Computed values

Compound  Space group  Case  Method  Remark  Result  expt.
HIOZr  No. 166  -  HSE06+D3(BJ)  -  C13 16.08 GPa; C33 80.58 GPa; C44 14.83 GPa; Hill-averaged Poisson ratio 0.260  -
GaIn3P3Sb  No. 160  ε_[1-100] = -3%, uniaxial  r2SCAN  -  lattice parameter along the a axis 4.135 Å; c lattice constant 41.47 Å; theoretical density 5.001 g/cc; nearest-neighbor distance averaged over all atoms 2.504 Å; distance from antimony to the closest atom in its first coordination shell 2.585 Å; longest center-to-vertex distance in the Sb coordination polyhedron 2.826 Å  -
carborundum (SiC)  No. 187  ε_[11-20] = -0.5%, uniaxial  HSE06  -  calculated band gap 2.63 eV  unstrained SiC (α (mainly 6H), P63mc): band gap 2.86 eV (298 K)
MgZn2In2O6  R3m  on the lattice of CdZn2In2O6  HSE06  -  nearest-neighbor distance averaged over all atoms 2.044 Å; mean distance between the magnesium site and the 4 closest atoms 2.055 Å  -
scandium orthotantalate (ScTaO4)  No. 12  -  BEEF-vdW  -  calculated band gap 3.63 eV  -
AgInPdZn  No. 216  -  PBEsol  without LO-TO splitting  maximum zone-center phonon frequency (no LO-TO splitting) 160 cm⁻¹  -
CsLiZnSe2  I-4m2  -  LDA  without LO-TO splitting  maximum zone-center phonon frequency (no LO-TO splitting) 386 cm⁻¹  -
3R-tungsten disulphide  -  ε_biax = -1.2% in the (0001) plane  GFN1-xTB (tight binding)  doubtful: it relaxed to a cell whose proportions differ from the given one's by over 8%  total energy per atom referenced to zero strain 3.746 meV atom⁻¹; average in-plane normal stress (+ tensile, − compressive) -3.028 GPa  -